{"compound": "hexagonal gallium mononitride", "system": "Sc-for-Ga substitution next to a Ga vacancy (Sc_Ga–V_Ga), in its lowest form at each charge", "method": "DD-r2SCAN", "remark": "not checked against measurements", "lowest diagonal component of the elastic dipole tensor in its principal axes, for charge state -2 and a Fermi level at the valence band edge (positive if it swells the crystal) [eV]": 8.3, "second-largest principal value of the elastic dipole tensor Pij at q = -2 with the Fermi level at the valence band edge (positive sign for expansion) [eV]": 11.9, "highest principal component of the elastic dipole tensor, P_max (charge state -2, Fermi level at the valence band maximum, positive for expansion of the host) [eV]": 13.7}
{"compound": "reaction Mo((CH3)3CN)2(N(CH3)2)2* → Mo((CH3)3CN)(N(CH3)2)2* + (CH3)3CN* on Mo(110) precovered with 2.3 (CH3)3CN per nm²", "system": "1.75 nm² cell", "method": "rev-vdW-DF2", "remark": "this method missed its lab check on clean surfaces' barriers", "activation barrier relative to the adsorbed reactant [eV]": 0.97}
{"compound": "reaction SiH3Cl* → SiH3* + Cl* on Si-terminated tetragonal MoSi2(112) precovered with 3.6 (Cp) per nm²", "system": "1.65 nm² cell", "method": "harmonic transition-state theory on r2SCAN+rVV10//rev-vdW-DF2", "remark": "the same calculation in rev-vdW-DF2 missed its lab check on clean surfaces' barriers; the layer rearranges into a higher form than its reference, and a lower one may exist; the barrier may be too high, as the path starts above the reactants' lowest state; the search may have missed a lower arrangement of the layer", "log10 of the reverse rate constant in s⁻¹ at 300 °C, per site at unit coverages": -2.8}
{"compound": "aqueous H3PO4 etching of the Si–O bond of Si(OH)3-OCH3 (cluster model of deposited SiO2)", "system": "3 further explicit waters, etchant at 1 mol/L, associative path", "method": "ωB97M-V/SMD//B3LYP-D4", "remark": "this method missed its lab check", "gas-phase ΔEel part of the activation Gibbs energy at 25 °C [kJ mol⁻¹]": -74.3, "continuum solvation term of the activation Gibbs energy ΔG‡ at 25 °C [kJ mol⁻¹]": 72.5, "ZPE contribution to ΔG‡ at 25 °C [kJ mol⁻¹]": 7.8, "thermal correction to ΔH‡ at 25 °C (ZPE not included) [kJ mol⁻¹]": -6.0, "ΔG‡ − ΔH‡ at 25 °C (entropic term, −TΔS‡) [kJ mol⁻¹]": 66.7}
{"compound": "low-cristobalite SiO2(101) (single-silanol coverage: 4.9 nm⁻²)", "system": "band of the Si-O stretch of OH bonded to Si (mixed with the bend of OH bonded to Si; motion of the slab's own bonds; the lower in wavenumber of 2 such; 3 modes per cell) at the reacting site before the step O-SiMe3* + [AlMe2(OiPr)]2 → O-Al2Me3(OiPr)2* + SiMe4 (earlier: SiMe3(NMe2) binds at O-H and loses NMe2 as HNMe2), 1.6 nm² cell", "method": "GGA-PBEsol", "remark": "not checked against measurements", "IR intensity per cell with the field normal to the surface [km/mol]": 340}
{"compound": "gaseous SiF2(OCH3)2", "method": "ωB97X-D3(BJ)", "magnitude of the dipole moment [D]": 2.44}
{"compound": "c-diindium trioxide", "system": "W-for-In substitution next to an In vacancy (W_In–V_In), charge +1, spin 1/2, on the In site with 6 O at a mean 2.18 Å and the In site with 6 O at a mean 2.19 Å, about C1 symmetry, nucleus: In with 6 O at 2.13 to 2.22 Å, 4.15 Å from the atom with the most spin", "method": "HSE06", "remark": "this charge is never the stable one", "¹¹⁵In nuclear quadrupole coupling constant [MHz]": 166, "η_EFG": 0.51, "integrated spin magnetization in the atom's Voronoi volume [electrons]": 0.000, "Ns↑ − Ns↓ in the atom's PAW sphere [electrons]": -0.001, "d-projected spin magnetization within the atom's PAW sphere [electrons]": 0.001}
{"compound": "amorphous sp²-BN", "system": "reaction B-N + HCl → B-Cl + H-N of one molecule with one B-N bond, at one 1.44 Å bond picked for a low transition state, with the attacked B bonded to 3 N, and the leaving N to 3 B at angles of 106° and 112° to the bond", "method": "rev-vdW-DF2 on r2SCAN+rVV10 geometries", "remark": "not checked against measurements; the glass is a bond-switching model", "energy of the pre-reaction complex relative to the gas-phase molecule and the bare glass [eV]": -0.52}